Simulation summary

SrCa2AgN [P4/mmm] | r2SCAN+rVV10 | imaginary part of the interband dielectric function at 0.5 eV: 29 | imaginary part of the interband dielectric function at 0.75 eV: 7.7 | imaginary part of the interband dielectric function at 1 eV: 3.9 | imaginary part of the interband dielectric function at 1.25 eV: 2.4 | imaginary part of the interband dielectric function at 1.5 eV: 2.3 | imaginary part of the interband dielectric function at 2 eV: 3.3
Sc6Co2Si [Immm] | DFT (r2SCAN) | imaginary part of the interband dielectric function at 3 eV: 14 | imaginary part of the interband dielectric function at 5 eV: 7.8
ZrRuGa2 [P21/m] | DFT (r2SCAN) | imaginary part of the interband dielectric function at 0.5 eV: 44 | imaginary part of the interband dielectric function at 0.75 eV: 40 | imaginary part of the interband dielectric function at 1 eV: 35 | imaginary part of the interband dielectric function at 1.25 eV: 28 | imaginary part of the interband dielectric function at 1.5 eV: 26 | imaginary part of the interband dielectric function at 2 eV: 21
NaTiSe2 [#166] | DFT (r2SCAN) | imaginary part of the interband dielectric function at 3 eV: 5.8 | imaginary part of the interband dielectric function at 5 eV: 7.8
Th2ScAl3 [#194] | DFT (r2SCAN) | imaginary part of the interband dielectric function at 3 eV: 14 | imaginary part of the interband dielectric function at 5 eV: 9.1
SrMg6Ga4 [#187] | DFT (r2SCAN) | imaginary part of the interband dielectric function at 0.5 eV: 89 | imaginary part of the interband dielectric function at 0.75 eV: 66 | imaginary part of the interband dielectric function at 1 eV: 49 | imaginary part of the interband dielectric function at 1.25 eV: 33 | imaginary part of the interband dielectric function at 1.5 eV: 26 | imaginary part of the interband dielectric function at 2 eV: 35
SrMnGe3 [#194] | DFT (r2SCAN) | imaginary part of the interband dielectric function at 0.5 eV: 19 | imaginary part of the interband dielectric function at 0.75 eV: 21 | imaginary part of the interband dielectric function at 1 eV: 25 | imaginary part of the interband dielectric function at 1.25 eV: 38 | imaginary part of the interband dielectric function at 1.5 eV: 31 | imaginary part of the interband dielectric function at 2 eV: 26
ScHfAg2Sn2 [#156] | DFT (r2SCAN) | imaginary part of the interband dielectric function at 3 eV: 15 | imaginary part of the interband dielectric function at 5 eV: 10
ordered SrMg2.5Zn2.5 [#47] | DFT (r2SCAN) | imaginary part of the interband dielectric function at 0.5 eV: 45 | imaginary part of the interband dielectric function at 0.75 eV: 17 | imaginary part of the interband dielectric function at 1 eV: 21 | imaginary part of the interband dielectric function at 1.25 eV: 33 | imaginary part of the interband dielectric function at 1.5 eV: 31 | imaginary part of the interband dielectric function at 2 eV: 18
Ca2MgIr2Sn3 [#8] | DFT (r2SCAN) | imaginary part of the interband dielectric function at 3 eV: 11 | imaginary part of the interband dielectric function at 5 eV: 7.2
Ru3Ge7 [#229] | DFT (r2SCAN) | imaginary part of the interband dielectric function at 3 eV: 24 | imaginary part of the interband dielectric function at 5 eV: 15
Ag5Ga [#12] | DFT (r2SCAN) | imaginary part of the interband dielectric function at 3 eV: 3.6 | imaginary part of the interband dielectric function at 5 eV: 3.8
CaAgSn [#187] | DFT (r2SCAN) | imaginary part of the interband dielectric function at 3 eV: 13 | imaginary part of the interband dielectric function at 5 eV: 5.2
Sr3CaMg4 [P4/mmm] | DFT (r2SCAN) | imaginary part of the interband dielectric function at 0.5 eV: 43 | imaginary part of the interband dielectric function at 0.75 eV: 16 | imaginary part of the interband dielectric function at 1 eV: 11 | imaginary part of the interband dielectric function at 1.25 eV: 9.1 | imaginary part of the interband dielectric function at 1.5 eV: 8.2 | imaginary part of the interband dielectric function at 2 eV: 11
Ta4Nb4Ru [#139] | DFT (r2SCAN) | imaginary part of the interband dielectric function at 0.5 eV: 112 | imaginary part of the interband dielectric function at 0.75 eV: 48 | imaginary part of the interband dielectric function at 1 eV: 31 | imaginary part of the interband dielectric function at 1.25 eV: 28 | imaginary part of the interband dielectric function at 1.5 eV: 25 | imaginary part of the interband dielectric function at 2 eV: 26
Yb2FeAl3 [#166] | DFT (r2SCAN) | imaginary part of the interband dielectric function at 3 eV: 11 | imaginary part of the interband dielectric function at 5 eV: 8.0
La3PdIn11 [P4/mmm] | DFT (r2SCAN) | imaginary part of the interband dielectric function at 3 eV: 8.4 | imaginary part of the interband dielectric function at 5 eV: 7.3
MgPd2Zn2 [P4/mbm] | DFT (r2SCAN) | imaginary part of the interband dielectric function at 0.5 eV: 40 | imaginary part of the interband dielectric function at 0.75 eV: 34 | imaginary part of the interband dielectric function at 1 eV: 21 | imaginary part of the interband dielectric function at 1.25 eV: 13 | imaginary part of the interband dielectric function at 1.5 eV: 11 | imaginary part of the interband dielectric function at 2 eV: 13
YbGa4 [#12] | DFT (r2SCAN) | imaginary part of the interband dielectric function at 0.5 eV: 88 | imaginary part of the interband dielectric function at 0.75 eV: 66 | imaginary part of the interband dielectric function at 1 eV: 53 | imaginary part of the interband dielectric function at 1.25 eV: 41 | imaginary part of the interband dielectric function at 1.5 eV: 29 | imaginary part of the interband dielectric function at 2 eV: 28
SrNiSn2 [#166] | DFT (r2SCAN) | imaginary part of the interband dielectric function at 0.5 eV: 13 | imaginary part of the interband dielectric function at 0.75 eV: 21 | imaginary part of the interband dielectric function at 1 eV: 13 | imaginary part of the interband dielectric function at 1.25 eV: 13 | imaginary part of the interband dielectric function at 1.5 eV: 13 | imaginary part of the interband dielectric function at 2 eV: 10
ScPdAgIn [F-43m] | DFT (r2SCAN) | imaginary part of the interband dielectric function at 3 eV: 11 | imaginary part of the interband dielectric function at 5 eV: 10
LaAu2In3 [#12] | DFT (r2SCAN) | imaginary part of the interband dielectric function at 0.5 eV: 70 | imaginary part of the interband dielectric function at 0.75 eV: 58 | imaginary part of the interband dielectric function at 1 eV: 50 | imaginary part of the interband dielectric function at 1.25 eV: 46 | imaginary part of the interband dielectric function at 1.5 eV: 41 | imaginary part of the interband dielectric function at 2 eV: 24
ScAgGaSn [Pmmm] | DFT (r2SCAN) | imaginary part of the interband dielectric function at 3 eV: 12 | imaginary part of the interband dielectric function at 5 eV: 8.2
Rb2PaTe3O12 [#166] | DFT (r2SCAN) | imaginary part of the interband dielectric function at 3 eV: 1.4 | imaginary part of the interband dielectric function at 5 eV: 2.1
TbGa3 [#194] | DFT (r2SCAN) | imaginary part of the interband dielectric function at 0.5 eV: 59 | imaginary part of the interband dielectric function at 0.75 eV: 31 | imaginary part of the interband dielectric function at 1 eV: 33 | imaginary part of the interband dielectric function at 1.25 eV: 42 | imaginary part of the interband dielectric function at 1.5 eV: 41 | imaginary part of the interband dielectric function at 2 eV: 39
LuAg6O8Cl [Fm-3m] | DFT (r2SCAN) | imaginary part of the interband dielectric function at 3 eV: 5.3 | imaginary part of the interband dielectric function at 5 eV: 1.5
LaPt2GaAl [#129] | DFT (r2SCAN) | imaginary part of the interband dielectric function at 0.5 eV: 75 | imaginary part of the interband dielectric function at 0.75 eV: 59 | imaginary part of the interband dielectric function at 1 eV: 37 | imaginary part of the interband dielectric function at 1.25 eV: 24 | imaginary part of the interband dielectric function at 1.5 eV: 19 | imaginary part of the interband dielectric function at 2 eV: 12
YIr2B2 [#70] | DFT (r2SCAN) | imaginary part of the interband dielectric function at 3 eV: 12 | imaginary part of the interband dielectric function at 5 eV: 8.1
TiNiRuRh [#47] | DFT (r2SCAN) | imaginary part of the interband dielectric function at 3 eV: 26 | imaginary part of the interband dielectric function at 5 eV: 7.0
Y3MgZn2 [#123] | DFT (r2SCAN) | imaginary part of the interband dielectric function at 0.5 eV: 52 | imaginary part of the interband dielectric function at 0.75 eV: 29 | imaginary part of the interband dielectric function at 1 eV: 25 | imaginary part of the interband dielectric function at 1.25 eV: 24 | imaginary part of the interband dielectric function at 1.5 eV: 24 | imaginary part of the interband dielectric function at 2 eV: 18
Ba2Au6AlSi [#71] | DFT (r2SCAN) | imaginary part of the interband dielectric function at 3 eV: 9.7 | imaginary part of the interband dielectric function at 5 eV: 5.2
Ba2NiPaO6 [Fm-3m] | r2SCAN+U | imaginary part of the interband dielectric function at 0.5 eV: 11 | imaginary part of the interband dielectric function at 0.75 eV: 3.6 | imaginary part of the interband dielectric function at 1 eV: 1.2 | imaginary part of the interband dielectric function at 1.25 eV: 1.2 | imaginary part of the interband dielectric function at 1.5 eV: 0.92 | imaginary part of the interband dielectric function at 2 eV: 0.24